crystal & symmetry & theory & remark & result \\
\hline
TiVGa intermetallic & P4/nmm, tetragonal & DFT-r2SCAN & - & shortest V–V distance 2.53 Å; minimum V–Ga interatomic distance 2.65 Å; minimum Ti–Ga interatomic distance 2.76 Å \\
HoB$_{2}$C$_{2}$ & P4/mbm, tetragonal & DFT-r2SCAN & - & second-order elastic constant C$_{11}$ 541 GPa; second-order elastic constant C$_{12}$ 221 GPa; second-order elastic constant C$_{13}$ 41.0 GPa; second-order elastic constant C$_{33}$ 243 GPa; second-order elastic constant C$_{44}$ 96.6 GPa; second-order elastic constant C$_{66}$ 184 GPa \\
Y2MgIr2 & Immm & DFT-r2SCAN & - & R(450 nm) 44 %; R(550 nm) 46 %; R(633 nm) 51 %; R(650 nm) 52 % \\
TlCrBr4 & C2/c & r2SCAN+U+rVV10 & - & energy above the ground-state hull 65 meV atom⁻¹; density ρ 5.17 g/cm^3; formation energy with SOC -0.895 eV atom⁻¹ \\
RbK3S2 & Pmc21 & r2SCAN+rVV10 & - & minimum K–S interatomic distance 3.06 Å; minimum Rb–S interatomic distance 3.33 Å \\
La2AgPdO6 & P-1 & DFT-r2SCAN & - & number of electrons in occupied 4d states per Pd atom 7.9; occupied Pd 4d band center relative to the valence band maximum -3.88 eV; number of electrons in occupied 2p states per O atom 4.8; occupied O 2p band center relative to the valence band maximum -2.74 eV \\
Mn2TiSn & Fm-3m & DFT-r2SCAN & - & C$_{abs}$/V of a small sphere in water (400–700 nm) 17 μm²/μm³; C$_{abs}$/V of a small sphere in water (700–1350 nm) 5.3 μm²/μm³ \\
Rh$_{2}$NbIn intermetallic & I4/mmm, tetragonal & DFT-r2SCAN & - & imaginary part of the interband dielectric function at 0.5 eV 46; imaginary part of the interband dielectric function at 0.75 eV 29; imaginary part of the interband dielectric function at 1 eV 25; imaginary part of the interband dielectric function at 1.25 eV 24; imaginary part of the interband dielectric function at 1.5 eV 22; imaginary part of the interband dielectric function at 2 eV 26 \\
Ru$_{2}$TaIn intermetallic & P4/mmm, tetragonal & DFT-r2SCAN & metallic, and in good metals electrons carry most of the heat & bulk/shear modulus ratio 2.16; longitudinal wave speed c$_{L}$ 5.28 km s⁻¹; speed of sound (transverse waves) 2.83 km s⁻¹; Debye sound velocity v$_{D}$ 3.16 km s⁻¹; Debye characteristic temperature 372 K; minimum lattice contribution to the thermal conductivity 0.95 W/m-K \\
C$_{15}$H$_{26}$O$_{3}$S & P1, triclinic & r2SCAN+rVV10 & - & mean atoms-in-molecules (AIM) basin volume for C 7.8 Å³; mean atoms-in-molecules (AIM) basin volume for H 6.3 Å³; mean atoms-in-molecules (AIM) basin volume for O 15.9 Å³; mean atoms-in-molecules (AIM) basin volume for S 16.5 Å³ \\
orthorhombic Y4InCBi & Cmcm & DFT-r2SCAN & - & minimum Y–C interatomic distance 2.41 Å; minimum Y–In interatomic distance 3.21 Å; minimum Y–Bi interatomic distance 3.23 Å \\
orthorhombic Nb2BiCsO7 & Pmc21 & r2SCAN shifted to the HSE06 gap & - & index of refraction for a-polarized light (589 nm) 2.18; n$_{b}$(589 nm) 2.18; refractive index at 589 nm for light polarized along c 2.15 \\